Simulation summary

compound & space group & system & theory & remark & result & expt. \\
\hline
Al$_6$C$_3$N$_2$ & R-3m & silicon-on-nitrogen substitution (Si$_{\mathrm{N}}$), 1 out of 6 & SCAN & doubtful: it includes the strain energy of another functional's geometry & substitution energy 5.93 eV & - \\
SrZnPF & - & (100) thin film, ca. 8 Å thick, outermost zinc exchanged for cadmium & PBE+D3(BJ) & - & electron affinity 3.04 eV & - \\
Ti2CN & R-3m & neutral Ti vacancy, 28-atom cell & LDA & - & density of states within about 0.4 eV of the Fermi level 0.222 states/eV per atom & - \\
AuGa & - & (001) thin film, ca. 9 Å thick, outermost gallium exchanged for zinc & PBEsol & doubtful & density of states within about 0.2 eV of the Fermi level 0.304 states/eV per atom & - \\
zinc-blende SnGe & - & neutral tin vacancy (V$_{\mathrm{Sn}}$), Sn-rich limit, 32-atom supercell & LAK & doubtful: it includes the strain energy of another functional's geometry & formation energy 3.36 eV & - \\
InAlGa2O6 & R3 & - & MACE-MPA-0 (machine-learned potential) & - & volume 10.3 Å³ per atom & - \\
tantalum pentoxide (Ta$_2$O$_5$) & Cmmm & (100) surface plane, film thickness 3.9 Å & PW91 & - & ionization potential 6.80 eV & - \\
VAsO5 & Pmn21 & - & MACE-MPA-0+D3(BJ) (machine-learned potential) & - & shear modulus (Hill average) 28.33 GPa; Young's modulus (Hill average) 72.44 GPa & - \\
WS2 & - & Br substituting for S in a sheet, 1 in 24 & r2SCAN & doubtful & work function 4.10 eV & - \\
SnZnSeTe(11-20) surface & R3m & film thickness 4.1 Å & PET-OMAD-S (machine-learned potential) & - & surface energy 0.12 J/m² & - \\
HfZrS$_2$Se$_2$ & P3m1 & chlorine-on-sulfur substitution (Cl$_{\mathrm{S}}$) (next to 3 Hf), 1 out of 8 & LDA & doubtful: it includes the strain energy of another functional's geometry & substitution energy -0.21 eV & - \\
Bi$_2$Te$_2$Se & R-3m & - & PBE+D3(BJ) & - & formation energy -0.30 eV per atom & formation enthalpy -112 kJ/mol \\
WAlN2 & P3m1 & - & AM05 & doubtful: it includes the strain energy of another functional's geometry & formation energy -0.76 eV per atom & - \\
BiSbTe$_3$ & R3m & isolated sheet, 2-layer stack & r2SCAN+rVV10 & - & hole mass (harmonic mean over directions) 0.462 m_e & - \\
rock-salt silver chloride(001) surface & - & film thickness 5.5 Å & PBE0@PBE & - & computed band gap 3.62 eV & bulk AgCl (Fm-3m): band gap 3.25 eV (0 K, indirect) \\
Ag2Cr3SeS5Te & P3 & - & PBEsol & - & volume 17.0 Å³ per atom & - \\
zinc-blende BP & F-43m & (110) surface, 6.4 Å film & PBE & - & surface energy 1.94 J/m² & - \\
AgPdAl$_2$ & Fm-3m & - & PBE & - & density of states within about 0.4 eV of the Fermi level 0.212 states/eV per atom & - \\
HfZr2CN2 & P3m1 & Sn substituting for Zr (next to 6 N), 1 in 8 & PBEsol & - & substitution energy 6.07 eV & - \\
orthorhombic sodium tantalate(001) surface & Pnma & film thickness 8.2 Å & PBEsol & - & electron affinity 3.90 eV & - \\
SiGe & Imm2 & neutral silicon vacancy (V$_{\mathrm{Si}}$), Si-rich limit, 32-atom supercell, -1% (001) biaxial strain ({100} of the parent tetragonal lattice) & PBEsol & - & formation energy 2.27 eV & - \\
rock-salt HfN & Fm-3m & (001) surface, 6.8 Å film & PBEsol & - & work function 2.40 eV & HfN (Fm-3m): work function 3.7 eV \\
ThCr2Si2-type BaPd$_2$As$_2$(100) surface & - & film thickness 6.8 Å & r2SCAN & - & work function 3.75 eV & - \\
CdPtF6 & R-3 & neutral Cd interstitial, 32-atom cell, from the pure elements & PBE & - & formation energy -0.20 eV & - \\